r2SCAN meta-GGA run on MgIn (C2/m, no. 12) finished: nearest neighbours (Mg–In) = 3.08 Å